RhPt3 (No. 139)
functional: r²SCAN
states at the Fermi level per eV per atom of its element (Rh 4d): 1.50
states at the Fermi level per eV per atom of its element (Pt 5d): 1.12

BaLaCuSi3 (No. 69)
functional: r²SCAN
states at the Fermi level per eV per atom of its element (Ba 5d): 0.89
states at the Fermi level per eV per atom of its element (La 5d): 0.93
states at the Fermi level per eV per atom of its element (La 4f): 0.093
states at the Fermi level per eV per atom of its element (Cu 3d): 0.084
states at the Fermi level per eV per atom of its element (Si 3p): 0.24

La3Ag2Au (No. 65)
functional: r²SCAN
states at the Fermi level per eV per atom of its element (La 5d): 1.01
states at the Fermi level per eV per atom of its element (La 4f): 0.13
states at the Fermi level per eV per atom of its element (Ag 4d): 0.066
states at the Fermi level per eV per atom of its element (Au 5d): 0.085

NbV6W5 (No. 71)
functional: r²SCAN
states at the Fermi level per eV per atom of its element (Nb 4d): 0.99
states at the Fermi level per eV per atom of its element (V 3d): 1.02
states at the Fermi level per eV per atom of its element (W 5d): 0.64

HfPd9Sb2 (No. 123)
functional: r²SCAN
states at the Fermi level per eV per atom of its element (Hf 5d): 0.39
states at the Fermi level per eV per atom of its element (Pd 4d): 0.36
states at the Fermi level per eV per atom of its element (Sb 5s): 0.037
states at the Fermi level per eV per atom of its element (Sb 5p): 0.97

MgCu4Al (F-43m)
functional: r²SCAN
states at the Fermi level per eV per atom of its element (Cu 3d): 0.14
states at the Fermi level per eV per atom of its element (Al 3p): 1.04

Sr2CoPtO6 (No. 14)
functional: r2SCAN+U
states at the Fermi level per eV per atom of its element (Sr 4d): 0.055
states at the Fermi level per eV per atom of its element (Co 3d): 0.14
states at the Fermi level per eV per atom of its element (Pt 5d): 1.24
states at the Fermi level per eV per atom of its element (O 2p): 0.37

Mo4GaSiC2 (No. 187)
functional: r²SCAN
states at the Fermi level per eV per atom of its element (Mo 4d): 0.81
states at the Fermi level per eV per atom of its element (Ga 4s): 0.082
states at the Fermi level per eV per atom of its element (Ga 4p): 0.19
states at the Fermi level per eV per atom of its element (Si 3p): 0.18
states at the Fermi level per eV per atom of its element (C 2p): 0.12

Sc2HfIr3Ge3 (Amm2)
functional: r²SCAN
states at the Fermi level per eV per atom of its element (Sc 3d): 0.48
states at the Fermi level per eV per atom of its element (Hf 5d): 0.59
states at the Fermi level per eV per atom of its element (Ir 5d): 0.31
states at the Fermi level per eV per atom of its element (Ge 4s): 0.010
states at the Fermi level per eV per atom of its element (Ge 4p): 0.19

Sm6Co2Ga (No. 71)
functional: r²SCAN
states at the Fermi level per eV per atom of its element (Sm 5d): 0.63
states at the Fermi level per eV per atom of its element (Co 3d): 0.43
states at the Fermi level per eV per atom of its element (Ga 4s): 0.039
states at the Fermi level per eV per atom of its element (Ga 4p): 0.35

Rb3Ag2HgF9 (No. 164)
functional: r²SCAN
states at the Fermi level per eV per atom of its element (Ag 4d): 0.35
states at the Fermi level per eV per atom of its element (Hg 5d): 0.057
states at the Fermi level per eV per atom of its element (F 2p): 0.064

CaLaPd2In4 (No. 38)
functional: r²SCAN
states at the Fermi level per eV per atom of its element (Ca 3d): 0.30
states at the Fermi level per eV per atom of its element (La 5d): 0.80
states at the Fermi level per eV per atom of its element (La 4f): 0.075
states at the Fermi level per eV per atom of its element (Pd 4d): 0.13
states at the Fermi level per eV per atom of its element (In 5s): 0.064
states at the Fermi level per eV per atom of its element (In 5p): 0.39

Ca4IrCu (No. 15)
functional: r²SCAN
states at the Fermi level per eV per atom of its element (Ca 3d): 0.37
states at the Fermi level per eV per atom of its element (Ir 5d): 0.18
states at the Fermi level per eV per atom of its element (Cu 3d): 0.037

GdCoIn5 (P4/mmm)
functional: r²SCAN
states at the Fermi level per eV per atom of its element (Gd 5d): 0.36
states at the Fermi level per eV per atom of its element (Gd 4f): 0.074
states at the Fermi level per eV per atom of its element (Co 3d): 0.68
states at the Fermi level per eV per atom of its element (In 5s): 0.043
states at the Fermi level per eV per atom of its element (In 5p): 0.18

MnNi2Pt (No. 123)
functional: r²SCAN
states at the Fermi level per eV per atom of its element (Mn 3d): 0.27
states at the Fermi level per eV per atom of its element (Ni 3d): 0.48
states at the Fermi level per eV per atom of its element (Pt 5d): 0.28

LaPtAgAl5 (Imm2)
functional: r²SCAN
states at the Fermi level per eV per atom of its element (La 5d): 0.49
states at the Fermi level per eV per atom of its element (La 4f): 0.11
states at the Fermi level per eV per atom of its element (Pt 5d): 0.14
states at the Fermi level per eV per atom of its element (Ag 4d): 0.059
states at the Fermi level per eV per atom of its element (Al 3p): 0.23

Cr3NiRh6 (P21/m)
functional: r²SCAN
states at the Fermi level per eV per atom of its element (Cr 3d): 0.86
states at the Fermi level per eV per atom of its element (Ni 3d): 1.11
states at the Fermi level per eV per atom of its element (Rh 4d): 0.80

Co4PdGa5 (No. 123)
functional: r²SCAN
states at the Fermi level per eV per atom of its element (Co 3d): 0.53
states at the Fermi level per eV per atom of its element (Pd 4d): 0.23
states at the Fermi level per eV per atom of its element (Ga 4s): 0.021
states at the Fermi level per eV per atom of its element (Ga 4p): 0.15

Y3Pd2 (No. 127)
functional: r²SCAN
states at the Fermi level per eV per atom of its element (Y 4d): 0.80
states at the Fermi level per eV per atom of its element (Pd 4d): 0.091

Sc4Bi2AsSe (No. 10)
functional: r²SCAN
states at the Fermi level per eV per atom of its element (Sc 3d): 0.58
states at the Fermi level per eV per atom of its element (Bi 6s): 0.002
states at the Fermi level per eV per atom of its element (Bi 6p): 0.11
states at the Fermi level per eV per atom of its element (As 4s): 0.004
states at the Fermi level per eV per atom of its element (As 4p): 0.054
states at the Fermi level per eV per atom of its element (Se 4p): 0.042

CuRhVS4 (No. 74)
functional: r²SCAN
states at the Fermi level per eV per atom of its element (Cu 3d): 0.32
states at the Fermi level per eV per atom of its element (Rh 4d): 0.37
states at the Fermi level per eV per atom of its element (V 3d): 1.00
states at the Fermi level per eV per atom of its element (S 3p): 0.29

GdIrIn (No. 189)
functional: r²SCAN
states at the Fermi level per eV per atom of its element (Gd 5d): 0.64
states at the Fermi level per eV per atom of its element (Gd 4f): 0.045
states at the Fermi level per eV per atom of its element (Ir 5d): 0.47
states at the Fermi level per eV per atom of its element (In 5s): 0.049
states at the Fermi level per eV per atom of its element (In 5p): 0.58

Ca2Pd5Bi (No. 107)
functional: r²SCAN
states at the Fermi level per eV per atom of its element (Ca 3d): 0.25
states at the Fermi level per eV per atom of its element (Pd 4d): 0.31
states at the Fermi level per eV per atom of its element (Bi 6s): 0.25
states at the Fermi level per eV per atom of its element (Bi 6p): 0.62

Ti4ZnGaN2 (No. 187)
functional: r²SCAN
states at the Fermi level per eV per atom of its element (Ti 3d): 0.74
states at the Fermi level per eV per atom of its element (Zn 3d): 0.017
states at the Fermi level per eV per atom of its element (Ga 4s): 0.011
states at the Fermi level per eV per atom of its element (Ga 4p): 0.062
states at the Fermi level per eV per atom of its element (N 2p): 0.024

PtGeBi (P213)
functional: r²SCAN
states at the Fermi level per eV per atom of its element (Pt 5d): 0.13
states at the Fermi level per eV per atom of its element (Ge 4s): 0.034
states at the Fermi level per eV per atom of its element (Ge 4p): 0.42
states at the Fermi level per eV per atom of its element (Bi 6s): 0.019
states at the Fermi level per eV per atom of its element (Bi 6p): 0.60

Ca2Ag2Sn (No. 127)
functional: r²SCAN
states at the Fermi level per eV per atom of its element (Ca 3d): 0.33
states at the Fermi level per eV per atom of its element (Ag 4d): 0.026
states at the Fermi level per eV per atom of its element (Sn 5s): 0.036
states at the Fermi level per eV per atom of its element (Sn 5p): 0.53

Sc4RhGa2Al (No. 166)
functional: r²SCAN
states at the Fermi level per eV per atom of its element (Sc 3d): 0.42
states at the Fermi level per eV per atom of its element (Rh 4d): 0.55
states at the Fermi level per eV per atom of its element (Ga 4s): 0.040
states at the Fermi level per eV per atom of its element (Ga 4p): 0.20
states at the Fermi level per eV per atom of its element (Al 3p): 0.21

CaPtAl4 (No. 51)
functional: r²SCAN
states at the Fermi level per eV per atom of its element (Ca 3d): 0.22
states at the Fermi level per eV per atom of its element (Pt 5d): 0.15
states at the Fermi level per eV per atom of its element (Al 3p): 0.12

Hf5Ti5Sn6 (No. 38)
functional: r²SCAN
states at the Fermi level per eV per atom of its element (Hf 5d): 0.59
states at the Fermi level per eV per atom of its element (Ti 3d): 1.08
states at the Fermi level per eV per atom of its element (Sn 5s): 0.006
states at the Fermi level per eV per atom of its element (Sn 5p): 0.068

AlV2O4 (I41/amd)
functional: r2SCAN+U
states at the Fermi level per eV per atom of its element (Al 3p): 0.007
states at the Fermi level per eV per atom of its element (V 3d): 0.35
states at the Fermi level per eV per atom of its element (O 2p): 0.026

PdIn6Ge2 (P-62m)
functional: r²SCAN
states at the Fermi level per eV per atom of its element (Pd 4d): 0.19
states at the Fermi level per eV per atom of its element (In 5s): 0.17
states at the Fermi level per eV per atom of its element (In 5p): 0.23
states at the Fermi level per eV per atom of its element (Ge 4s): 0.095
states at the Fermi level per eV per atom of its element (Ge 4p): 0.43

Hf5Rh4Zn (No. 123)
functional: r²SCAN
states at the Fermi level per eV per atom of its element (Hf 5d): 0.70
states at the Fermi level per eV per atom of its element (Rh 4d): 0.54
states at the Fermi level per eV per atom of its element (Zn 3d): 0.011